Calculated properties

## AuO6PdTe (space group C2/c, monoclinic)
DFT (r2SCAN) results
average Pd Bader charge: 1.50 e
average Au Bader charge: 1.16 e
average Te Bader charge: 3.30 e
average O Bader charge: -0.99 e

## intermetallic MnAu6Zn12 (space group R-3, rhombohedral)
DFT (r2SCAN) results
average Mn Bader charge: 0.77 e
average Au Bader charge: -0.83 e
average Zn Bader charge: 0.35 e

## Na2PSe2S (space group C2/m)
r2SCAN+rVV10 results
electron effective mass along [101]: 0.45 m₀
electron effective mass m_e* along the b direction: 0.47 m₀
effective mass m_n* for electrons 6° away from [10−1]: 2.0 m₀

## intermetallic Nb2PdAu (space group P4/mmm, tetragonal)
DFT (r2SCAN) results
width of the hyperbolic frequency range: 0.00 eV
⟨ε_2^inter⟩ (800–2500 nm): 40